Simulation summary

AlN:La (16.7 cat%), layered hexagonal structure with the layers fixed flat (in-plane lattice fixed to that of wurtzite (0001) at +3% biaxial strain, one Al<sub>40</sub>La<sub>8</sub>N<sub>48</sub> special quasirandom structure) was studied in r²SCAN+rVV10 (remark: not checked against measurements), where its unit-cell edge length a equals 3.343 angstrom and its lattice constant c equals 4.771 angstrom.
the gas-phase dissociative electron attachment e⁻ + InMe(OH2) → In(OH2) + CH3⁻ was studied in r²SCAN-D4//ωB97X-D3(BJ) (remark: not checked against measurements), where its 0 K thermochemical threshold energy equals 2.25 eV.
the reaction Ti(Cp)* + H* → Ti* + CpH* on Si-terminated C54-TiSi2(111) was studied in harmonic transition-state theory on RPBE//rev-vdW-DF2 (remark: only an estimate, as no saddle converged), where its log10 of the forward reaction rate per site in s⁻¹ at unit coverages and 200 °C equals -11.4, its log10 of the forward reaction rate per site in s⁻¹ at unit coverages and 300 °C equals -7.2, its log10 of the forward reaction rate per site in s⁻¹ at unit coverages and 400 °C equals -4.3 and its log10 of the site-normalized backward rate constant in s⁻¹ at unit coverages, 300 °C equals 13.1.
Within ωB97M-V//r²SCAN+rVV10, thiophene adsorbed on α-cristobalite SiO2(101) with 2.4 OSiMe3 and 2.4 OH per nm² (coverage 0.61 per nm², intact) (remark: not checked against measurements; one of several forms of this termination) is found to have an adsorbate binding energy E<sub>b</sub> (more negative = stronger binding) of -0.57 eV.
Within r²SCAN-D4/SMD//B3LYP-D4, the aqueous cleavage of the Si-O bond of Si(OSiH3)3-OH (a cluster model of SiO2) by HF (3 further explicit waters, etchant at 1 mol/L, associative path) (remark: this method missed its lab check; the change with temperature is unreliable) is found to have a log10 of the reaction rate per bond in 1/s from the Eyring equation at 80 °C with 1 M etchant of 3.4.
Within RPBE//rev-vdW-DF2, the reaction cyclo[CH(SiCl)CHCHCHCH]* → (Cp)* + SiCl* on Co/Si-terminated CoSi(100) (remark: not checked against measurements) is found to have a Δ<sub>r</sub>E for separately adsorbed species of 0.18 eV.
RuAl (CsCl prototype), Σ3 (111)[1-10] symmetric tilt grain boundary, Al on Ru site (boundary-plane supercell of 0.62 nm² containing one antisite atom) was studied in r2SCAN (remark: not checked against measurements), where its ΔE<sub>seg</sub> for the lowest-energy segregation site, bulk RuAl substitutional reference (negative = attractive) equals -0.53 eV.
An O atom (bonded to 1 Ga and 2 Zn; 3.30 Å from the defect) at interstitial H (charge -1; as a hydroxyl; nearest metals Ga at 2.5 Å, In at 2.6 Å, Zn at 2.8 Å, In at 3.0 Å and In at 3.1 Å) in amorphous InGaZnO<sub>4</sub> with a low mass density of 5.24 g cm⁻³ was studied in LAK on r²SCAN geometries (remark: such values missed their lab check; a learned potential made the glass; metals trap two of the electrons, and in HSE06 such forms are almost never as stable as charge +1), where its ¹⁷O NMR quadrupolar coupling parameter C_Q equals 4.36 MHz.
An O atom (bonded to 2 Ga and 1 Zn; 2.85 Å from the defect) at an O vacancy holding one H (charge +1; as H on metal; the missing O was bonded to 3 Ga; nearest metals Ga at 1.7 Å, Ga at 1.8 Å, Ga at 2.2 Å, Ga at 3.5 Å and Ga at 3.5 Å) in amorphous Ga-Zn mixed oxide with a molar Ga-to-Zn ratio of 5:1 was studied in r2SCAN (remark: not checked against measurements; a learned potential made the glass; without the cell's charged background, about 0.2 eV higher per unit of positive charge; with the core hole its sign may differ), where its initial-state oxygen 1s core-electron binding energy minus its mean value in the film without defects equals 0.55 eV and its ΔE<sub>B</sub>(O 1s, initial state) with respect to the same site in the defect-free cell equals 0.20 eV.
Li<sub>Zn</sub>–H<sub>i</sub> in zincite (zinc oxide) (charge 0, atom: O with 1 H at 0.97 Å and 3 Zn at 2.04 Å, 1.0 Å from the defect) was studied in r²SCAN ΔSCF (remark: such values missed their lab check), where its O 1s BE shift vs. pristine crystal equals 2.04 eV, its O 1s BE shift due to initial-state effects, relative to the perfect lattice equals 1.27 eV and its final-state term of the O 1s CLS (referenced to the defect-free bulk) equals 0.77 eV.
Within ωB97X-V, the reactant-complex minimum on the gas-phase potential energy surface for the oxidative addition Ni(CO)<sub>3</sub> + CH<sub>3</sub>CH<sub>2</sub>I → Ni(C<sub>2</sub>H<sub>5</sub>)I(CO)<sub>3</sub> (spin-zero state) is found to have a Σq_Hirshfeld (atoms of reactant 1) of -0.20 e.
Within r2SCAN, the point defect Na<sub>i</sub> in WSi<sub>2</sub> (tungsten disilicide) in I4/mmm (remark: not checked against measurements; may not be converged with the cell's size; it pushes an atom of Si off its site) is found to have a solution energy of Na relative to bulk Na of 8.14 eV.
Within PBE0-D3(BJ)//ωB97X-D3(BJ), gaseous ZrCl(NH2) (name: amidochlorozirconium) (remark: not checked against measurements) is found to have an anion VDE of 0.88 eV.
The reaction O-H* + MoCl5 → O-MoCl4* + HCl at a full inhibitor layer of butylsilane (bound by SiH3(nBu) + H* → SiC4H11* + H2; 2.7 per nm²) on OH-terminated amorphous Al<sub>2</sub>O<sub>3</sub> (7.2 OH nm⁻²) (slab cell with a surface area of 1.11 nm²) was studied in r²SCAN+rVV10 (remark: an unconfirmed saddle; one patch of a glass that a learned potential made; the slab has a lower form), where its net Bader charge of the reacting O atom at the TS equals -1.36 e, its net Bader charge of the reacting H atom at the TS equals 0.49 e, its net Bader charge of the reacting Mo atom at the TS equals 2.17 e and its net Bader charge of the reacting Cl atom at the TS equals -0.48 e.
the W(CO)<sub>5</sub>⁺ + H<sub>2</sub>O dissociation channel of isolated W(CO)<sub>5</sub>(OH<sub>2</sub>)⁺ was studied in ωB97M-V//ωB97X-D3(BJ) (remark: not checked against measurements; far from the other functionals), where its D(0 K) equals 1.62 eV.
Within transition-state theory on r²SCAN+rVV10, the reaction Ru(tmm)(CO)3 → Ru(tmm)(CO)2* + CO* (Ru(tmm)(CO)3 = tricarbonyl(trimethylenemethane)ruthenium) at a full inhibitor layer of CF3COOH (bound by CF3COOH → C2O2F3* + ½ H2; 6.3 per nm²) on clean (0001) facet of Ru (10 Pa gas pressure, 1.57 nm² cell) (remark: not checked against measurements; a structure isn't fully relaxed; a surface atom is drawn up, over an unknown barrier; from a constrained structure, not a true saddle; its electronic state is in doubt; other bonds change too; the final products' energy is unknown; the inhibitors move aside, over an unknown barrier; the top may be a constrained point on the way into the layer; with estimated vibrations) is found to have a base-10 logarithm of the per-site net rate in s⁻¹ at 150 °C, assuming no competing reactions of -69.1, a base-10 logarithm of the per-site net rate in s⁻¹ at 250 °C, assuming no competing reactions of -56.1 and a base-10 logarithm of the per-site net rate in s⁻¹ at 350 °C, assuming no competing reactions of -47.3.
the elementary step Ir(acac)(CO)* → Ir(CO)* + acac* over Ir(111) (acac: acetylacetonate) was studied in r²SCAN+rVV10//rev-vdW-DF2 (remark: this method puts whole depositions too far uphill), where its Δ<sub>r</sub>E for separately adsorbed species equals 0.31 eV.
Within r2SCAN, an O atom (bonded to 3 In and 1 Ga; 3.43 Å from the defect) at an O vacancy (charge 0; the missing O was bonded to 2 In, 1 Ga and 1 Zn; nearest metals Ga at 1.7 Å, Zn at 1.7 Å, In at 2.5 Å, In at 3.0 Å and Ga at 3.5 Å) in a-InGaZnO (In:Ga:Zn = 5:1:3) (remark: not checked against measurements; a learned potential made the glass; with the core hole its sign may differ) is found to have an initial-state oxygen 1s core-electron binding energy minus its mean value in the film without defects of 0.05 eV and a ΔE<sub>B</sub>(O 1s, initial state) with respect to the same site in the defect-free cell of -0.36 eV.
Within transition-state theory on rev-vdW-DF2//r²SCAN+rVV10, bis(ethylcyclopentadienyl)ruthenium adsorbed on a full inhibitor layer of butylamine (bound by BuNH2 → C4H11N*; 1.7 per nm²) on amorphous Si<sub>3</sub>N<sub>4</sub> with 4.3×10¹⁴ cm⁻² NH<sub>2</sub> and 4.3×10¹⁴ cm⁻² NH (slab cell with a surface area of 1.16 nm²) (remark: not checked against measurements; one patch of a glass that a learned potential made; the reference layer relaxed to a lower form; the slab has a lower form; with estimated vibrations) is found to have an Arrhenius E<sub>des</sub> for intact molecular desorption at 250 °C of 0.85 eV, a base-10 logarithm of the rate constant for desorption of the intact molecule in s⁻¹ at 150 °C of 8.1, a base-10 logarithm of the rate constant for desorption of the intact molecule in s⁻¹ at 250 °C of 10.1 and a base-10 logarithm of the rate constant for desorption of the intact molecule in s⁻¹ at 350 °C of 11.4.
HN(CH<sub>3</sub>)<sub>2</sub> surface species on a TaSi<sub>2</sub>(10-12) slab with silicon termination was studied in r²SCAN+rVV10//rev-vdW-DF2 (remark: the same calculation in rev-vdW-DF2 missed its lab check on binding energies), where its harmonic Gibbs free energy of adsorption at 10 Pa and 200 °C equals -0.01 eV, its harmonic Gibbs free energy of adsorption at 10 Pa and 300 °C equals 0.24 eV and its harmonic Gibbs free energy of adsorption at 10 Pa and 400 °C equals 0.48 eV.
the reactant complex of the gas-phase ligand exchange AlH(CH3)2 + Al(C2H5)3 → AlH(C2H5)(CH3) + Al(C2H5)2(CH3) (singlet) was studied in ωB97M-V//ωB97X-D3(BJ) (remark: not checked against measurements), where its enthalpy relative to the separated reactants at 298 K equals -115.8 kJ/mol.
hydrolytic cleavage of the indium–phosphorus bond of the InP model compound In(OH)<sub>2</sub>(H<sub>2</sub>O)-PH<sub>2</sub> by H2O in an aqueous medium (no further explicit waters, etchant at 1 mol/L, hydrolysis) was studied in ωB97M-V/SMD//B3LYP-D4 (remark: this method missed its lab check; a lower path may exist; the metal has fewer neighbors than in many solids, so may react far more easily than its film; the metal may hold too few waters; ωB97M-V's barriers on metals are below measured ones), where its in vacuo electronic energy contribution to the free energy of activation at 25 °C equals 90.7 kJ/mol, its continuum solvation component of the Gibbs free energy barrier at 25 °C equals 22.5 kJ/mol, its ZPE part of the Gibbs barrier (25 °C) equals -5.4 kJ/mol, its ΔH‡_thermal (25 °C, excl. ZPE) equals -2.4 kJ/mol and its −TΔS contribution to ΔG‡ at 25 °C equals 27.8 kJ/mol.
Within ωB97M-V//r²SCAN+rVV10, the ligand transfer O* + SF4 → O-SF3* + F*, which hands F to a top Mg atom (originally bonded to 5 O) on adsorbate-free MgO(100) (A = 1.41 nm² per surface cell) (remark: not checked against measurements) is found to have an adsorption energy before reaction (negative if bound) of -1.18 eV, a ΔE from the separated reactants to the product of -0.84 eV and a ΔE<sub>rxn</sub> (separated reactants → product, most favourable site found) of -1.05 eV.
gaseous Ga(NH2)3 (name: triamidogallium) was studied in ωB97X-D3(BJ), where its distance between the central Ga atom and a coordinating N atom equals 1.825 angstrom and its θ_N-Ga-N equals 120 degrees.